Calculated properties

clean Ir(111), surface Ir atom (bonded to 9 Ir, and to C of the adsorbate; 0.1 Å above the adsorbate-free surface's top heavy atom) beside the adsorbed product of the step Ru(EtCp)2 → Ru(EtCp)* + EtCp*, 0.98 nm⁻² coverage / PBEsol ΔSCF on r2SCAN+rVV10 geometries (remark: its lab check passed, but had no case like this; the product may have lower forms) / Ir 4f7/2 core-level binding energy relative to E_F (calibrated against one experimental peak): 60.50 eV / E_B(Ir 4f7/2) − E_B(substrate Ir 4f7/2): -0.31 eV